Task: estimate the r²SCAN result for InGa2Al2P5 (R3m).
Answer: computed smallest valence-to-conduction band gap at the same k-point 1.618 eV